Computed values

Within OFR2, a Si dopant on an Al site in cubic TiRhCuAl (space group F-43m) (substitution level 1/8) is found to have a density of states N(E) averaged over approximately EF ± 0.4 eV of 0.646 states/eV per atom.

Within r²SCAN, a neutral In vacancy (site 3 of 4) in In4N3As (space group P3m1) (32-atom cell) is found to have a computed energy of the lowest unoccupied state relative to the highest occupied state of 0.000 eV.

rhombohedral Ga₄Al₂N₃As₂P (space group R3) was studied in WC (remark: doubtful: it includes the strain energy of another functional's geometry), where its enthalpy of mixing ΔH_mix from the R3 end members Ga₄Al₂N₃P₃ and Ga₄Al₂N₃As₃ equals 2.516 meV atom⁻¹.

Within r²SCAN, a slab model of the (10-10) surface of Y₃PdAl₃Si₂ (approximately 12 Å thick, indexed in the ordered unit cell, with Gd on the outermost Y sites) is found to have a work function Φ of 2.74 eV.

Within r²SCAN, the (010) surface of RuCoNi (space group Pmm2) (8.9 Å film) is found to have a computed bandgap of 0.00 eV.

Within HSE06, monoclinic Hf₂Co₃Si₄ (001) (space group P2₁/c) (film 9.6 angstroms in thickness) (remark: doubtful: it includes the strain energy of another functional's geometry) is found to have a surface energy γ of 2.49 J m-2.

Within r²SCAN, a Zn dopant on a Co site in tetragonal Co₂B (dicobalt boride) (space group I4/mcm) (substitution level 1/16) is found to have a density of states N(E) averaged over approximately EF ± 0.4 eV of 0.659 states/eV per atom, a spin polarization P close to the Fermi level of -60.40 %, a net spin magnetization integrated over the cell of 18.67 μB and a largest local spin magnetic moment μ_spin of 1.521 μB.

Within r²SCAN, Fe substituting for Cu (next to 2 Cu) in La3NiCu3 (space group P-1) (1 in 12) (remark: doubtful: the cells may differ in a second way, such as a distortion that only some of them made, so their differences needn't come from the stated change) is found to have an average distance from the impurity site to the 2 nearest atoms of 2.400 angstrom.

Experimentally, Ag (fcc (A1), Fm-3m) has a work function of 4.5 eV. Within HSE06, 4H hexagonal metallic silver (11-20) (film 8.6 angstroms in thickness) (remark: doubtful) is found to have a work function Φ of 4.05 eV.

A neutral Ga monovacancy in triclinic InGaB₂As₄ (space group P1) (supercell size: 32 atoms, reference: pure elements) was studied in r²SCAN, where its energy of formation equals 2.40 eV.

Within r²SCAN, a neutral Sb vacancy (site 1 of 3) in In2GaAl3Sb6 (space group P1) (36-atom cell, from the pure elements) (remark: doubtful) is found to have an energy of formation of 3.07 eV.

Within MACE-MPA-0 (machine-learned potential), tetragonal Fe₅Co₄Ni (space group P4/m) is found to have a formation energy of -0.03 eV per atom.

A Ni dopant on an Au site in hexagonal V₄AuC₃ (space group P6₃/mmc) (25% Ni doping) was studied in r2SCAN+SOC, where its density of states N(E) averaged over approximately EF ± 0.4 eV equals 0.576 states/eV per atom.

Within PBEsol, a Rh dopant on a Fe site in orthorhombic RbFe₂Te₃ (space group C222₁) (substitution level 1/8) is found to have a density of states N(E) averaged over approximately EF ± 0.4 eV of 0.714 states/eV per atom, a spin polarization P close to the Fermi level of 3.67 %, a net spin magnetization integrated over the cell of 1.917 μB and a largest local spin magnetic moment μ_spin of 2.304 μB.

Within PBEsol, orthorhombic Pt₃In₂Sb (space group Cmcm) is found to have a volume per atom of 20.0 Å³/atom.

rhombohedral Co₂NiCu₂ (space group R-3m) was studied in PBEsol, where its formation energy equals 0.06 eV per atom.

Within r²SCAN, the (001) surface of PuSb (space group Fm-3m) (6.2 Å film) is found to have a density of states N(E) averaged over approximately EF ± 0.2 eV of 0.275 states/eV per atom, a spin polarization P close to the Fermi level of 91.72 % and a largest local spin magnetic moment μ_spin of 5.087 μB.

Within PBEsol, monoclinic ZrVSe₄ (space group P2₁) is found to have a density of states N(E) averaged over approximately EF ± 0.4 eV of 0.412 states/eV per atom, a spin polarization P close to the Fermi level of 65.39 % and a largest local spin magnetic moment μ_spin of 1.143 μB.

tetragonal CoPtCuAl₅ (space group P4mm) was studied in HSE06, where its density of states N(E) averaged over approximately EF ± 0.2 eV equals 0.284 states/eV per atom, its spin polarization P close to the Fermi level equals 7.36 % and its largest local spin magnetic moment μ_spin equals 1.246 μB.

Within PET-OMat-S (machine-learned potential), orthorhombic CoGa₂ (001) (space group Cmcm) (film 12.1 angstroms in thickness) is found to have a surface energy γ of 1.22 J m-2.

tetragonal SrVCoP₂ (100) (space group I-4m2) (film 7.6 angstroms in thickness) was studied in vdW-DF-cx, where its density of states N(E) averaged over approximately EF ± 0.2 eV equals 0.656 states/eV per atom, its spin polarization P close to the Fermi level equals 29.94 % and its largest local spin magnetic moment μ_spin equals 1.229 μB.

Within LDA, HfZrAl4 (space group F-43m) is found to have a density of states N(E) averaged over approximately EF ± 0.4 eV of 0.383 states/eV per atom.

monoclinic Mg₂La₃In₄ (010) (space group C2/m) (film 9.9 angstroms in thickness) was studied in PBEsol, where its density of states N(E) averaged over approximately EF ± 0.2 eV equals 0.865 states/eV per atom.

orthorhombic SrLaSi₃ (100) (space group Cmcm) (film 9.0 angstroms in thickness) was studied in MVS (remark: doubtful), where its density of states N(E) averaged over approximately EF ± 0.2 eV equals 0.668 states/eV per atom.

Within LAK, orthorhombic Cu₂SiO₃ (110) (space group Cmc2₁) (film 14.0 angstroms in thickness) (remark: doubtful: it includes the strain energy of another functional's geometry) is found to have a surface energy γ of 0.64 J m-2.

tetragonal BaIr₂B₂ (space group I4/mmm) was studied in LDA, where its density of states N(E) averaged over approximately EF ± 0.4 eV equals 0.281 states/eV per atom.

cubic Be₆NiO₈ (space group Fm-3m) was studied in PBEsol+U, where its vL (polycrystal) equals 10.03 km/s, its shear sound speed (polycrystalline) equals 5.885 km/s and its Debye temperature from elastic wave velocities equals 1038 K.

Within r2SCAN+D3(BJ)-ATM, monoclinic ScIn₃S₆ (010) (space group P2₁/m) (film 3.8 angstroms in thickness) is found to have a surface energy γ of 0.35 J m-2.

A Sc dopant on a Ca site in hexagonal CaIn₃ (space group P6₃/mmc) (substitution level 1/6) was studied in HSE12s, where its density of states N(E) averaged over approximately EF ± 0.4 eV equals 0.439 states/eV per atom.

Within r²SCAN, tetragonal CsKPdH₂ (space group I4mm) is found to have a computed bandgap of 1.36 eV.

Within PBEsol, a Ta dopant on a Nb site in tetragonal Ti₄Nb₄Rh (space group I4/mmm) (substitution level 1/12) is found to have a density of states N(E) averaged over approximately EF ± 0.4 eV of 1.330 states/eV per atom.

Within PBEsol, the (100) surface of PtNi8 (space group I4/mmm) (3.7 Å film) is found to have an avg. NN distance rNN of 2.344 angstrom, a film thickness t from the outermost nuclear positions of 2.314 angstrom and a shortest nearest-neighbor distance of 2.259 angstrom.